Calculated properties

When the reaction [Co(H₂O)₆]³⁺ + C₂H₇NO ⇌ [Co(C₂H₇NO)(H₂O)₄]³⁺ + 2 H₂O in aqueous solution (ligand, in any protonation state: ethanolamine) is calculated with r2SCAN-D4/SMD//B3LYP-D4 with no outer waters (remark: the same calculation in ωB97M-V/SMD missed its lab check; the method's mean absolute error on like measurements is 8.8 log units), the log stability constant (log₁₀ K) at 25 °C is 16.4.
We ran PBE0-D3(BJ)/SMD//B3LYP-D4 with 12 explicit outer waters on the aqueous equilibrium [La(H2O)9]³⁺ + Cl⁻ ⇌ [LaCl(H2O)7]²⁺ + 2 H2O (remark: the same calculation in ωB97M-V/SMD missed its lab check; the method's mean absolute error on like measurements is 2.2 log units; a species may have a lower form) and found that its log stability constant (log₁₀ K) at 25 °C is -1.0.
When the reaction [Pd(H₂O)₄]²⁺ + C₃H₄N₂ ⇌ [Pd(C₃H₄N₂)(H₂O)₃]²⁺ + H₂O in aqueous solution (ligand, in any protonation state: pyrazole) is calculated with ωB97M-V/SMD//B3LYP-D4 with 12 explicit outer waters plus a DLPNO-CCSD(T) correction found without them (remark: the same calculation in ωB97M-V/SMD missed its lab check; the method's mean absolute error on like measurements is 2.3 log units; a structure keeps a stray imaginary mode), the log stability constant (log₁₀ K) at 25 °C is 10.0.
We ran ωB97M-V/C-PCM//B3LYP-D4 with no outer waters on the reaction of [Fe(H₂O)₆]³⁺ with HS⁻ in water to give [Fe(HS)(H₂O)₅]²⁺ and H₂O (ligand, in any protonation state: sulfide) (remark: the same calculation in ωB97M-V/SMD missed its lab check) and found that its log stability constant (log₁₀ K) at 25 °C is 25.0.
We ran PBE0-D3(BJ)/SMD//B3LYP-D4 with 12 explicit outer waters on the displacement of 2 H₂O from [Zn(H₂O)₆]²⁺(aq) by C₃H₃N₂⁻(aq) to form [Zn(C₃H₄N₂)(OH)(H₂O)₃]⁺(aq) (ligand, in any protonation state: imidazole) (remark: the same calculation in ωB97M-V/SMD missed its lab check; the method's mean absolute error on like measurements is 2.2 log units) and found that its log stability constant (log₁₀ K) at 25 °C is 13.6.
When the reaction of [Pb(H₂O)₆]²⁺ with C₃H₄N₂ in water to give [Pb(C₃H₄N₂)(H₂O)₃]²⁺ and 3 H₂O (ligand, in any protonation state: imidazole) is calculated with ωB97M-V/C-PCM//B3LYP-D4 with no outer waters (remark: the same calculation in ωB97M-V/SMD missed its lab check), the log stability constant (log₁₀ K) at 25 °C is 2.8.
When the reaction [Pd(NH₂OH)(H₂O)₃]²⁺ + NH₂OH ⇌ [Pd(NH₂OH)₂(H₂O)₂]²⁺ + H₂O in aqueous solution (ligand, in any protonation state: hydroxylamine) is calculated with LC-ωPBE-D3(BJ)/SMD//B3LYP-D4 with no outer waters (remark: the same calculation in ωB97M-V/SMD missed its lab check; the method's mean absolute error on like measurements is 8.8 log units), the log stability constant (log₁₀ K) at 25 °C is 10.2.
When the reaction of [Ga(H₂O)₆]³⁺ with NO₂⁻ in water to give [Ga(NO₂)(H₂O)₅]²⁺ and H₂O (ligand, in any protonation state: nitrite) is calculated with r2SCAN-D4/SMD//B3LYP-D4 with 12 explicit outer waters (remark: the same calculation in ωB97M-V/SMD missed its lab check; the method's mean absolute error on like measurements is 1.9 log units), the log stability constant (log₁₀ K) at 25 °C is 2.5.
We ran r2SCAN-D4/SMD//B3LYP-D4 with 12 explicit outer waters on the formation of [Ru(C₄H₅O₄)(OH)(H₂O)₄]⁺ and H₂O from [Ru(H₂O)₆]³⁺ and C₄H₄O₄²⁻ in aqueous solution (ligand, in any protonation state: succinate) (remark: the same calculation in ωB97M-V/SMD missed its lab check; the method's mean absolute error on like measurements is 1.9 log units) and found that its log stability constant (log₁₀ K) at 25 °C is 8.1.
We ran PBE0-D3(BJ)/SMD//B3LYP-D4 with 12 explicit outer waters on the reaction [La(H₂O)₉]³⁺ + NH₃ ⇌ [La(NH₃)(H₂O)₇]³⁺ + 2 H₂O in aqueous solution (remark: the same calculation in ωB97M-V/SMD missed its lab check; the method's mean absolute error on like measurements is 2.2 log units) and found that its log stability constant (log₁₀ K) at 25 °C is 2.0.
We ran ωB97M-V/SMD//B3LYP-D4 with 12 explicit outer waters on the aqueous complexation reaction Zn(C₂H₃O₂)(H₂O)₅⁺ + C₂H₃O₂⁻ = Zn(C₂H₃O₂)₂(H₂O)₄⁰ + H₂O (ligand, in any protonation state: acetate) (remark: this method missed its lab check; the method's mean absolute error on like measurements is 1.8 log units) and found that its log stability constant (log₁₀ K) at 25 °C is 1.4 and its standard molar Gibbs energy of reaction at 25 °C is -8.2 kJ/mol.
We ran r2SCAN-D4/SMD//B3LYP-D4 with 12 explicit outer waters on ligand substitution in aqueous medium according to [Co(HO₂)(H₂O)₅]⁺ + HO₂⁻ → [Co(HO₂)₂(H₂O)₃] + 2 H₂O (ligand, in any protonation state: peroxide) (remark: the same calculation in ωB97M-V/SMD missed its lab check; the method's mean absolute error on like measurements is 1.9 log units) and found that its log stability constant (log₁₀ K) at 25 °C is 1.9.
We ran LC-ωPBE-D3(BJ)/SMD//B3LYP-D4 with no outer waters on the formation of [Fe(C₂H₂N₃)(H₂O)₅]⁺ from [Fe(H₂O)₆]²⁺ and C₂H₂N₃⁻ with release of H₂O in aqueous solution (ligand, in any protonation state: 1,2,4-triazole) (remark: the same calculation in ωB97M-V/SMD missed its lab check; the method's mean absolute error on like measurements is 8.8 log units) and found that its log stability constant (log₁₀ K) at 25 °C is 9.5.
When the reaction of [Ga(H₂O)₆]³⁺ with C₆H₅N₃ in water to yield [Ga(C₆H₅N₃)(H₂O)₅]³⁺ and H₂O (ligand, in any protonation state: benzotriazole) is calculated with ωB97M-V/SMD//B3LYP-D4 with no outer waters (remark: this method missed its lab check; the method's mean absolute error on like measurements is 8.1 log units), the log stability constant (log₁₀ K) at 25 °C is 0.9 and the standard molar Gibbs energy of reaction at 25 °C is -5.0 kJ/mol.
When the binding of F⁻ to [CoF₃(H₂O)₃] in water to give [CoF₄(H₂O)₂]⁻ and H₂O is calculated with ωB97M-V/SMD//B3LYP-D4 with 12 explicit outer waters plus a DLPNO-CCSD(T) correction found without them (remark: the same calculation in ωB97M-V/SMD missed its lab check; the method's mean absolute error on like measurements is 2.3 log units), the log stability constant (log₁₀ K) at 25 °C is -1.2.
We ran PBE0-D3(BJ)/SMD//B3LYP-D4 with 12 explicit outer waters on the formation of [Fe(C₂H₃O₃)(H₂O)₄]²⁺ and 2 H₂O from [Fe(H₂O)₆]³⁺ and C₂H₃O₃⁻ in aqueous solution (ligand, in any protonation state: glycolate) (remark: the same calculation in ωB97M-V/SMD missed its lab check; the method's mean absolute error on like measurements is 2.2 log units) and found that its log stability constant (log₁₀ K) at 25 °C is 6.0.